Computed values

DFT (PBEsol) run on In5P3As2 in R3m, (11-20) surface, 4.2 Å film finished: mean nearest-neighbour (NN) spacing = 2.511 Å, slab thickness d between the centres of the outermost atoms = 2.819 Å, separation of the closest pair of atoms = 2.483 Å
DFT (PBE) run on Mo in Im-3m, (110) surface, 6.7 Å film finished: mean nearest-neighbour (NN) spacing = 2.670 Å, slab thickness d between the centres of the outermost atoms = 4.306 Å, separation of the closest pair of atoms = 2.670 Å
DFT (PBEsol) run on 15R-zinc monosulfide in No. 160, (11-20) facet, slab thickness = 3.8 Å finished: mean nearest-neighbour (NN) spacing = 2.234 Å, slab thickness d between the centres of the outermost atoms = 2.227 Å, separation of the closest pair of atoms = 2.234 Å
DFT (PBEsol) run on MgHgZnS3 in No. 156, (11-20) facet, slab thickness = 6.0 Å finished: mean nearest-neighbour (NN) spacing = 2.354 Å, slab thickness d between the centres of the outermost atoms = 4.577 Å, separation of the closest pair of atoms = 2.243 Å
DFT (PBEsol) run on WSiC2 in No. 156, (11-20) facet, slab thickness = 4.6 Å finished: mean nearest-neighbour (NN) spacing = 1.864 Å, slab thickness d between the centres of the outermost atoms = 3.244 Å, separation of the closest pair of atoms = 1.814 Å
DFT (PBEsol) run on PtCu3 in No. 12, (010) facet, slab thickness = 5.4 Å finished: mean nearest-neighbour (NN) spacing = 2.482 Å, slab thickness d between the centres of the outermost atoms = 3.939 Å, separation of the closest pair of atoms = 2.467 Å
DFT (PBEsol) run on CoCu in No. 59, (001) facet, slab thickness = 10.0 Å finished: mean nearest-neighbour (NN) spacing = 2.413 Å, slab thickness d between the centres of the outermost atoms = 8.705 Å, separation of the closest pair of atoms = 2.395 Å
DFT (PBEsol) run on C54-titanium disilicide, (100) facet, slab thickness = 7.1 Å finished: mean nearest-neighbour (NN) spacing = 2.450 Å, slab thickness d between the centres of the outermost atoms = 5.888 Å, separation of the closest pair of atoms = 2.396 Å
DFT (PBE) run on Sb (elemental antimony), (11-20) film, approx. thickness 11 Å, Ge instead of the outermost Sb finished: mean nearest-neighbour (NN) spacing = 2.708 Å, thickness between the outermost atoms = 7.768 Å, distance from a substituted site to the nearest host atom in the film = 2.740 Å
DFT (PBE) run on rutile chromium(IV) oxide in No. 136, (100) facet, slab thickness = 6.7 Å finished: mean nearest-neighbour (NN) spacing = 1.839 Å, slab thickness d between the centres of the outermost atoms = 6.234 Å, separation of the closest pair of atoms = 1.796 Å
DFT (PBEsol) run on CoAl (cobalt monoaluminide) in No. 166, (11-20) facet, slab thickness = 5.4 Å finished: mean nearest-neighbour (NN) spacing = 2.394 Å, slab thickness d between the centres of the outermost atoms = 4.228 Å, separation of the closest pair of atoms = 2.327 Å
r2SCAN meta-GGA run on alpha-cristobalite silicon(IV) oxide, (100) facet, slab thickness = 7.6 Å finished: mean nearest-neighbour (NN) spacing = 1.615 Å, slab thickness d between the centres of the outermost atoms = 4.541 Å, separation of the closest pair of atoms = 1.609 Å